DFT results

HSE06 on r2SCAN geometries run on amorphous indium-zinc oxide (2:1 In:Zn), O atom (bonded to 4 In; 3.34 Å from the defect) at interstitial H (charge -1; as a hydroxyl; nearest metals Zn at 2.4 Å, In at 2.8 Å, In at 2.9 Å, In at 3.0 Å and In at 3.1 Å) (remark: such values missed their lab check; a learned potential made the glass; metals trap two of the electrons, and in HSE06 such forms are almost never as stable as charge +1) finished: C_Q(¹⁷O) = 1.19 MHz
B2GP-PLYP-D3(BJ)//ωB97X-D3(BJ) run on gaseous MoCl5(hmds), name: (bis(trimethylsilyl)amido)pentachloromolybdenum (remark: not checked against measurements) finished: ionization energy without geometry relaxation = 9.42 eV, EA_vert = 3.18 eV, adiabatic EA = 3.80 eV, E(neutral) − E(anion) at the anion's equilibrium geometry = 3.86 eV